{"formula": "amorphous InGaZnO4 of low density (5.53 g/cm³)", "case": "O atom (bonded to 1 In, 1 Ga and 2 Zn at 1.86 to 2.18 Å), defect-free, quenched sample 6", "xc": "r2SCAN meta-GGA", "remark": "such values missed their lab check; a learned potential made the glass", "quadrupole coupling C_Q of ¹⁷O [MHz]": -2.56, "field-gradient asymmetry η": 0.16}